Compound	Space group	Case	Theory	Remark	Result
Ti5Se4	I4/m	-	HSE	-	density of states within about 0.2 eV of the Fermi level 0.542 states/eV per atom
SnZr2La	Cmcm	(001) face, 8.8 Å film	LDA	-	work function 3.53 eV
TaNb4VC3	P3m1	-	HSE03	-	density of states within about 0.4 eV of the Fermi level 0.318 states/eV per atom
NbZr2HfS8	C2/m	-	rev-vdW-DF2	-	density of states within about 0.4 eV of the Fermi level 0.322 states/eV per atom
V3W3Cr2	Immm	(010) surface, 4.3 Å film	r²SCAN	-	density of states within about 0.2 eV of the Fermi level 1.358 states/eV per atom
In2MgPo4	I-4	neutral polonium antisite on the magnesium site, 35-atom cell	WC	-	calculated widest gap near the Fermi level 0.457 eV; calculated gap between filled and empty levels 0.000 eV
ZrHf5N5	C2/m	neutral hafnium vacancy (site 3 of 3), 33-atom cell, from the pure elements	optPBE-vdW	doubtful: it includes the strain energy of another functional's geometry	defect formation energy 2.69 eV
orthorhombic copper germanate	-	tellurium incorporated on the germanium sublattice, 1 in 6	rVV10	not the ground state	calculated gap between filled and empty levels 0.028 eV
PtNi3Si4	P21/m	Sn substituting for Si (next to 6 Ni and 2 Si), 1 in 16	r²SCAN	-	density of states within about 0.4 eV of the Fermi level 0.281 states/eV per atom
chalcopyrite Ga0.5Al0.5As	-	(110) face, 18.0 Å film	r²SCAN	-	ionization potential 5.38 eV
chromium selenide bromide	Pmmn	-	rVV10	without LO-TO splitting	top optical phonon 279 cm⁻¹
Ti2CPb	C2/m	-	GGA-PBEsol	-	elastic Debye temperature 356.9 K
CoFe6	R-3	-	GGA-PBEsol	-	lattice constant a 10.46 Å; lattice constant c 2.422 Å; density 8.553 g/cm³; mean distance to the nearest neighbour 2.418 Å; shortest distance between two atoms 2.418 Å
L10 IrNb	-	palladium incorporated on the niobium sublattice, 1 in 16	HISS	-	density of states within about 0.4 eV of the Fermi level 0.478 states/eV per atom
AuWTa	P4/nmm	-	GGA-PBEsol	-	volume 16.6 Å³ per atom
Ni3CoGe4	Pm	neutral cobalt vacancy, 32-atom cell, from the pure elements	PET-OMat-S (machine-learned potential)	-	defect formation energy 1.00 eV